Computed values

formula & system & method & remark & result \\
\hline
clean (0001) surface of cobalt & surface Co atom (bonded to H and 9 Co; level with the adsorbate-free surface's top heavy atom; one of 2 alike) beside the adsorbed product of the step NMe2* → MeN=CH2* + H* (earlier: NMe2 is adsorbed alone), coverage 1.19 × 10¹⁴ cm⁻² & r²SCAN+rVV10 & the product may have lower forms & bond distance R(Co–H) 1.73 Å; smallest bond length d(Co–Co) 2.41 Å; maximum bond distance r$_{max}$(Co–Co) 2.48 Å \\
clean (111) surface of rhodium & Co atom (bonded to H, 4 C and Co, and to Rh of the surface) of intact adsorbed dicobalt hexacarbonyl tert-butylacetylene, coverage 1.01 × 10¹⁴ cm⁻² & r²SCAN+rVV10 & partly dissociated, with a bond stretched by over 18%; at best metastable, as a reacted form is lower & bond distance R(Co–H) 1.72 Å; minimum bond distance r$_{min}$(Co–C) 1.74 Å; Co-C bond length (max) 2.19 Å; cobalt–cobalt bond length 2.71 Å; distance from adsorbate Co to the bonded surface Rh atom 2.71 Å; z − z(top heavy atom of the adsorbate-free surface) 2.3 Å \\